Computed values

We ran r2SCAN meta-GGA on substitutional tellurium on the selenium site (Te(Se)) (site 3 of 4) in a sheet of PtSSe (1 of 12 replaced) and found that its lattice parameter along the a axis is 3.626 Å, its cell parameter along the b axis is 12.56 Å, its geometric thickness (center to center of the outermost atoms) is 3.024 Å, its mean dopant-site bond length (CN = 3) is 2.635 Å and its relative change in area per atom is 0.581 %.
We ran rMS-RPBEl on SrTl (No. 221) and found that its calculated bandgap is 0.0 eV.
When epsilon-dititanium nitride (No. 136) is calculated with LAK, the average DOS within approximately ±0.4 eV of the Fermi level is 0.451 states/eV per atom.
We ran rMS-RPBEl on YRh5SnP2 (No. 123) and found that its average DOS within approximately ±0.4 eV of the Fermi level is 0.371 states/eV per atom.
When substitutional calcium on the lanthanum site (Ca(La)) in lanthanum stannate pyrochlore (1 of 8 replaced) is calculated with MACE-MPA-0 (machine-learned potential), the energy of substitution is 2.2 eV.
We ran r²SCAN+SOC on Pb substituting for Bi in Sc4BiS2 (P21/m) (1 in 4) and found that its average DOS within approximately ±0.4 eV of the Fermi level is 0.575 states/eV per atom.
When a neutral palladium vacancy defect (Vac(Pd)) in Sr2PdAg3Sb4 (No. 115) (vs. pure elements, 40 atoms/cell) is calculated with r²SCAN+SOC (remark: doubtful: it includes the strain energy of another functional's geometry), the defect formation enthalpy ΔHf is 1.0 eV.
When MnFe4Co (No. 156) is calculated with r2SCAN meta-GGA, the calculated bandgap is 0.0 eV.
We ran DFT-LDA on Ga4BP4Sb (R3m) (remark: doubtful: it includes the strain energy of another functional's geometry) and found that its formation energy per atom is -0.1 eV/atom.
We ran HSE06 hybrid DFT on the KLi2F3(100) surface (No. 139) (5.6 Å thick film) and found that its calculated minimum direct energy gap is 7.715 eV.
We ran r2SCAN meta-GGA on a neutral Cu-on-Ni antisite (next to 3 Cu and 9 Ni) in Ni3Cu (C2/m) (36-atom cell) and found that its average DOS within approximately ±0.4 eV of the Fermi level is 0.967 states/eV per atom, its spin polarization ratio near the Fermi energy is -67.55 %, its net spin magnetisation per cell is 16.34 Bohr magnetons and its largest single-site spin moment (m_max) is 0.702 Bohr magnetons.
We ran r2SCAN meta-GGA on a neutral interstitial hydrogen atom (H(i)) in Ta4FeCo (No. 97) (vs. pure elements, 24 atoms/cell) and found that its defect formation enthalpy ΔHf is -0.3 eV.
We ran v2-sregTM on a (101) film of TaAu (about 8 Å thick ({221} on the underlying cubic axes)) and found that its average DOS within approximately ±0.2 eV of the Fermi level is 0.645 states/eV per atom.
When substitutional tungsten on the chromium site (W(Cr)) in MoCr2 (No. 227) (1 of 16 replaced) is calculated with vdW-DF-C09, the average DOS within approximately ±0.4 eV of the Fermi level is 1.285 states/eV per atom.
We ran DFT (PBEsol) on the (100) surface of CsRh2As2 (I4/mmm) (8.0 Å film) and found that its surface energy γ is 1.0 J m⁻².
When neutral antisite nickel on the iodine sublattice (Ni(I)) in LiNi2IO6 (No. 146) (vs. pure elements, 40 atoms/cell) is calculated with r²SCAN+rVV10 (remark: doubtful: it includes the strain energy of another functional's geometry), the defect formation enthalpy ΔHf is 0.9 eV.
When Mo substituting for Hf in HfNb2P (Cmcm) (1 in 6) is calculated with vdW-DF2 (remark: doubtful: it includes the strain energy of another functional's geometry), the energy of substitution is 1.3 eV.
We ran r2SCAN meta-GGA on the (001) surface of Y2Ta2C3 (C2/m) (10.9 Å film) and found that its calculated bandgap is 0.0 eV.
When a neutral barium vacancy defect (Vac(Ba)) in NaBa4CuC2O10 (No. 121) (36-atom supercell) is calculated with DFT (PBEsol), the net spin magnetisation per cell is 2 Bohr magnetons and the largest single-site spin moment (m_max) is 0.422 Bohr magnetons.
When substitutional chlorine on the tellurium site (Cl(Te)) (site 3 of 3) in BaAg2GeSeTe3 (No. 1) (1 of 12 replaced) is calculated with r2SCAN meta-GGA, the calculated maximum bandgap in the neighbourhood of the Fermi energy is 0.401 eV and the calculated occupied-unoccupied gap is 0.000 eV.
When substitutional gold on the nickel site (Au(Ni)) in D019 Ni3In (1 of 18 replaced) is calculated with DFT-LDA, the average DOS within approximately ±0.4 eV of the Fermi level is 1.238 states/eV per atom and the largest single-site spin moment (m_max) is 0.126 Bohr magnetons.
When a neutral yttrium vacancy defect (Vac(Y)) (site 1 of 2) in Y8Sn5Bi (No. 82) (vs. pure elements, 28 atoms/cell) is calculated with PET-OMAD-S (machine-learned potential), the defect formation enthalpy ΔHf is 2.6 eV.
We ran BEEF-vdW on a neutral ruthenium vacancy defect (Vac(Ru)) in RuCuZn2 (No. 12) (36-atom supercell) and found that its average DOS within approximately ±0.4 eV of the Fermi level is 0.498 states/eV per atom.
When Sc6SbSe5 (No. 12) is calculated with r2SCAN meta-GGA, the lattice parameter along the a axis is 6.782 Å, the cell parameter along the b axis is 11.73 Å and the lattice parameter c is 6.785 Å.